Computed values

HF-mediated Si–O bond scission in the SiO₂ model cluster Si(OSiH₃)₃-OH in water, 3 additional explicit H₂O, etchant at 1 mol L⁻¹, associative reaction path
functional: LC-ωPBE-D3(BJ)/SMD//B3LYP-D4
remark: this method missed its lab check
maximum Gibbs energy rise from the reactants or any minimum to a later transition state at 25 °C: 62.8 kJ/mol
per-bond log10 TST rate (rate in s⁻¹) for 1 M etchant at T = 25 °C: 1.8

aqueous-phase reaction in which the HO₂⁻ anion oxidizes the Si-H bond of a Si(SiH₃)₃-H cluster used to model silicon, microsolvated by 3 additional H2O, c(etchant) = 1 mol/L, oxidation in multiple steps
functional: DLPNO-CCSD(T)/CBS//B3LYP-D4 plus ωB97M-V/SMD solvation
remark: this method missed its lab check
maximum Gibbs energy rise from the reactants or any minimum to a later transition state at 25 °C: 77.6 kJ/mol
per-bond log10 TST rate (rate in s⁻¹) for 1 M etchant at T = 25 °C: -0.8

H₃PO₄-mediated Si–N bond cleavage in the Si(NHSiH₃)(NH₂)₂-NHSiH₃ cluster model of SiN_x in water, 3 additional explicit H₂O, etchant at 1 mol L⁻¹, associative reaction path
functional: ωB97M-V/SMD//B3LYP-D4
remark: this method missed its lab check; probably overstates the barrier, as another protonated group would leave first; ωB97M-V's Si-N barriers are far below those from measured etch rates
Δ‡G at 25 °C (greatest increase from the reactants or any preceding local minimum, counting those off the path): 54.1 kJ/mol
per-bond log10 TST rate (rate in s⁻¹) for 1 M etchant at T = 25 °C: 3.3

HF-mediated Ge–Si bond scission in the SiGe model cluster Ge(SiH₃)(OH)₂-SiH₃ in water, 3 additional explicit H₂O, etchant at 1 mol L⁻¹, associative reaction path
functional: LC-ωPBE-D3(BJ)/SMD//B3LYP-D4
remark: this method missed its lab check; ωB97M-V's barriers for Ge and SiGe are far above those from measured etch rates
maximum Gibbs energy rise from the reactants or any minimum to a later transition state at 25 °C: 162.8 kJ/mol
per-bond log10 TST rate (rate in s⁻¹) for 1 M etchant at T = 25 °C: -15.7

HCl-mediated Si–O bond cleavage of Si(OH)₃-OH in water, 3 additional explicit water molecules, 1 M preassociated etchant, direct pathway without an adduct, not the lowest pathway found
functional: ωB97M-V/SMD//B3LYP-D4
remark: this method missed its lab check
maximum Gibbs energy rise from the reactants or any minimum to a later transition state at 25 °C: 71.9 kJ/mol

Si–N bond-breaking reaction between HF₂⁻ and a cluster mimicking silicon nitride (SiF₃-NH₂) under aqueous conditions, extra explicit waters: 3, etchant: 1 M, mechanism: associative, path: alternative to the lowest found
functional: r2SCAN-D4/SMD//B3LYP-D4
remark: this method missed its lab check; rough, as a constrained structure stands in for a saddle; ωB97M-V's Si-N barriers are far below those from measured etch rates
maximum Gibbs energy rise from the reactants or any minimum to a later transition state at 25 °C: 60.5 kJ/mol

aqueous-phase Zr–O bond scission by HF + H₃O⁺ in the ZrO₂ model cluster Zr(OH)₃-OZr(OH)₃, 1 M pre-complexed etchant, +3 explicit H2O, new metal-ligand bond forms first
functional: r2SCAN-D4/SMD//B3LYP-D4
remark: this method missed its lab check; the metal has fewer neighbors than in many solids, so may react far more easily than its film; the metal may hold too few waters; ωB97M-V's barriers on metals are below measured ones; forms with a further bridge, which can be much lower, were left out
maximum Gibbs energy rise from the reactants or any minimum to a later transition state at 25 °C: 44.7 kJ/mol
log10 k (Eyring, per bond, k in s⁻¹, 25 °C, 1 M preassociated etchant): 5.0

aqueous-phase reaction of OH⁻ with GeH(GeH₃)F-GeH₃ (Ge cluster model) that breaks the Ge-Ge bond, 3 additional explicit H₂O, etchant at 1 mol L⁻¹, associative reaction path
functional: ωB97M-V/C-PCM//B3LYP-D4
remark: this method missed its lab check; ωB97M-V's barriers for Ge and SiGe are far above those from measured etch rates
maximum Gibbs energy rise from the reactants or any minimum to a later transition state at 25 °C: 86.6 kJ/mol
per-bond log10 TST rate (rate in s⁻¹) for 1 M etchant at T = 25 °C: -2.4